DFT results

## ClN2ScV2 [P-6m2, No. 187]
PET-MAD-S 1.6 (machine-learned potential) results
C44: 69.52 GPa
Hill-averaged Poisson ratio: 0.248
longitudinal wave velocity of the polycrystalline aggregate: 7.608 km s⁻¹
aggregate shear-wave velocity V_S: 4.405 km s⁻¹
elastic Debye temperature θ_D: 631.7 K

## PtTe4W [P-3m1, No. 164]
PET-OMat-S (machine-learned potential) results
remark: doubtful: it relaxed to a cell whose proportions differ from the given one's by over 8%
C44: 4.59 GPa